Simulation summary

r2SCAN+rVV10 predicts that Cu2SbTe2 (P63/mmc) has an interband contribution to ε2 at 0.5 eV of 37, an interband contribution to ε2 at 0.75 eV of 56, an interband contribution to ε2 at 1 eV of 42, an interband contribution to ε2 at 1.25 eV of 50, an interband contribution to ε2 at 1.5 eV of 46 and an interband contribution to ε2 at 2 eV of 23.
DFT-r2SCAN gives ordered Mg0.5Zn0.5Ag (Fm-3m) an interband contribution to ε2 at 0.5 eV of 42, an interband contribution to ε2 at 0.75 eV of 8.7, an interband contribution to ε2 at 1 eV of 3.3, an interband contribution to ε2 at 1.25 eV of 1.6, an interband contribution to ε2 at 1.5 eV of 0.87 and an interband contribution to ε2 at 2 eV of 1.6.
DFT-r2SCAN predicts that CuGa8 (I4/mmm) has an interband contribution to ε2 at 0.5 eV of 324, an interband contribution to ε2 at 0.75 eV of 158, an interband contribution to ε2 at 1 eV of 100, an interband contribution to ε2 at 1.25 eV of 69, an interband contribution to ε2 at 1.5 eV of 46 and an interband contribution to ε2 at 2 eV of 18.
DFT-r2SCAN gives C15 NpFe2 an interband contribution to ε2 at 0.5 eV of 57, an interband contribution to ε2 at 0.75 eV of 45, an interband contribution to ε2 at 1 eV of 48, an interband contribution to ε2 at 1.25 eV of 49, an interband contribution to ε2 at 1.5 eV of 44 and an interband contribution to ε2 at 2 eV of 30.
DFT-r2SCAN predicts that Ta3V3Rh2 (Pmm2) has an interband contribution to ε2 at 3 eV of 17 and an interband contribution to ε2 at 5 eV of 12.
DFT-r2SCAN gives Y6CuAg5 (Immm) an interband contribution to ε2 at 0.5 eV of 55, an interband contribution to ε2 at 0.75 eV of 52, an interband contribution to ε2 at 1 eV of 25, an interband contribution to ε2 at 1.25 eV of 10, an interband contribution to ε2 at 1.5 eV of 6.5 and an interband contribution to ε2 at 2 eV of 5.9.
DFT-r2SCAN predicts that PdAgAuSn2 (P4/nmm) has an interband contribution to ε2 at 0.5 eV of 113, an interband contribution to ε2 at 0.75 eV of 76, an interband contribution to ε2 at 1 eV of 53, an interband contribution to ε2 at 1.25 eV of 42, an interband contribution to ε2 at 1.5 eV of 35 and an interband contribution to ε2 at 2 eV of 24.
DFT-r2SCAN gives La2MnZnC (P4/mmm) an interband contribution to ε2 at 3 eV of 9.1 and an interband contribution to ε2 at 5 eV of 6.7.